Computed values

r2SCAN+rVV10 gives the BaSe(100) (Fm-3m)/LuNiSb(110) (F-43m) interface a work of separation of 0.75 J/m², a shortest distance across of 2.53 Å and an interface dipole of -1.54 eV.
r2SCAN+rVV10 predicts that the YAg(110) (Pm-3m)/Zr5Al3C(10-10) (P63/mcm) interface has a work of separation of 2.49 J/m², a shortest distance across of 2.57 Å and a contact potential of -1.19 eV.
r2SCAN+rVV10 predicts that the CrBr3(0001) (R-3)/InSe(0001) (P-6m2) interface has a work of separation of 0.20 J/m², a shortest distance across of 3.63 Å and an interface dipole of -0.05 eV.
r2SCAN+rVV10 gives the TbAs(100) (Fm-3m)/KHoS2(10-14) (R-3m) interface (remark: this method failed a lab check: work of separation) a work of separation of 1.32 J/m².
r2SCAN+rVV10 predicts that CuZn(110) on HfSiO4(100) (zircon structure) (remark: this method failed a lab check: a work of adhesion's change between two substrates) has a work of separation of 0.83 J/m², a work of adhesion (at most twice the metal's surface energy) of 0.83 J/m² and a contact angle of 119 degrees.
r2SCAN+rVV10 predicts that P6/mmm SrPd5(10-10) on F-43m GaN(110) (remark: this method failed a lab check: work of separation) has a work of separation of 1.98 J/m².
r2SCAN+rVV10 gives the Ag2BaSnS4(001) (I222)/BAs(110) (F-43m) interface a work of separation of 0.80 J/m², a shortest distance across of 1.89 Å and an interface dipole of -0.42 eV.
r2SCAN+rVV10 gives the Al(110) (Fm-3m)/InSe(0001) (R3m) interface (remark: this method failed a lab check: work of separation) a work of separation of 0.33 J/m².
r2SCAN+rVV10 gives the Ho(10-11) (P63/mmc)/P(010) (Cmce) interface (remark: this method failed a lab check: work of separation) a work of separation of 2.45 J/m².
r2SCAN+rVV10 gives P42/mnm RuO2(100) on F-43m SiGe(110) (remark: this method failed a lab check: work of separation) a work of separation of 2.63 J/m².
r2SCAN+rVV10 gives the La2Hf2O7(110) (Fd-3m)/InTaO4(110) (P2/c) interface a work of separation of 1.59 J/m², a shortest distance across of 2.08 Å and an interface dipole of -1.13 eV.
r2SCAN+rVV10 gives Cu3Au(111) deposited on tungsten carbide-type MoC(10−11) a work of separation of 2.99 J/m², a work of adhesion (at most twice the metal's surface energy) of 2.99 J/m², a contact angle of 33 degrees and a spacing of 2.09 Å.